| formula | space group | case | method | remark | bulk modulus [GPa] |
|---|---|---|---|---|---|
| TaNbSi2P2 | Pm | - | PBEsol | doubtful: the cell's symmetry or starting geometry may have kept it from a lower structure | 144 |
| Ir4Pt6Ni2CuAu3 | P1 | - | MACE-MPA-0 (machine-learned potential) | - | 224 |
| strontium bromide (SrBr2) | R-3m | - | PET-OMat-S+D3(BJ) (machine-learned potential) | - | 15 |
| Ti2TaMo | P4/mmm | - | EAM (force field) | - | 161 |
| PdAgCu3 | C2/c | - | MACE-MPA-0 (machine-learned potential) | - | 125 |
| TlAsP2Se6 | P2_1 | - | MACE-MPA-0 (machine-learned potential) | - | 8 |
| Tl2H4AsPO8 | C2 | - | MACE-MPA-0 (machine-learned potential) | - | 19 |
| CsRhS2 | R3m | - | PBEsol | - | 71 |
| Cu7Ag | Fm-3m | on the lattice of Pd7Ag | PBEsol | - | 45 |
| EuPt4Ag | F-43m | - | PET-OMat-S (machine-learned potential) | not the ground state | 143 |
| Y4Al3N7 | R3m | - | PET-OMAD-S (machine-learned potential) | - | 184 |
| VNi7 | Fm-3m | - | r2SCAN | doubtful | 217 |
| WNi3 | Pmmn | - | EAM (force field) | doubtful: it relaxed to a cell whose proportions differ from the given one's by over 8% | 188 |
| Fe7Co2 | P-3m1 | - | PET-OMat-S (machine-learned potential) | - | 172 |
| Ti3NbN | Pm-3m | - | PET-OMat-S (machine-learned potential) | - | 166 |
| KYbS2 | P6_3/mmc | - | HSE06 | - | 48 |
| LaPtAs | I4_1md | - | HSE06 | - | 115 |
| Fe3CoPd4 | P4/mmm | - | SevenNet-l3i5 (machine-learned potential) | - | 193 |
| MgNiN | P4/mmm | - | vdW-DF3-opt1 | - | 140 |
| BaCu3InS4 | Ama2 | - | PET-OMat-S (machine-learned potential) | - | 54 |
| LuWN3 | C2/m | - | MACE-MPA-0 (machine-learned potential) | doubtful: it relaxed to a cell whose proportions differ from the given one's by over 8% | 141 |
| ZrPt5Cu2 | I4/mmm | - | EAM (force field) | - | 180 |
| ScTiGeN | P-3m1 | - | r2SCAN | - | 145 |
| V2RhCo | P4/mmm | - | PBEsol | - | 253 |